- GdY3RuI5 in P1, U: 5, valence: 3: r²SCAN+U, with Gd³⁺ and U = 5 eV position of the highest occupied 4f level (r2SCAN+U) -8.8 eV, energy position of the first unoccupied 4f state from r²SCAN+U 2.9 eV
- Cs2NaEuF6 in Fm-3m, U: 5, valence: 3: r²SCAN+U, with Eu³⁺ and U = 5 eV position of the highest occupied 4f level (r2SCAN+U) -0.8 eV, energy position of the first unoccupied 4f state from r²SCAN+U 4.1 eV